## AlB2-type MnB2 [P6/mmm, No. 191]
DFT (r2SCAN) results
modulus of elasticity in shear: 165 GPa
Young's modulus: 387 GPa

## OsY8Si7O28 [Cm, No. 8]
r2SCAN0 results
formation energy: -3.37 eV/atom

## IrCuLiO4 [Imma, No. 74]
DFT (r2SCAN) results
B0: 103 GPa

## TlYP2Se6 [P21]
DFT (r2SCAN) results
high-frequency dielectric constant ε∞ (r2SCAN): 7.05